## cubic SrF2, (110) surface, 12.2 Å thick layer
DFT-r2SCAN results
VBM depth below vacuum: 6.82 eV
experimental value: SrF2 (Fm-3m): ionisation energy 10.96 eV (printed as work function, counted from valence band top)

## δ-GaSe [P63mc], sheet, 3 layers
HSE06@PBE results
VBM depth below vacuum: 5.70 eV
experimental value: GaSe (phase not stated): ionisation energy 5.4 eV

## rock salt PbSe, (110) surface, 8.8 Å thick layer
r²SCAN+rVV10 results
VBM depth below vacuum: 4.81 eV

## rhombohedral InSe [No. 160], nanosheet, 1 monolayer
PBE+D4 results
VBM depth below vacuum: 6.08 eV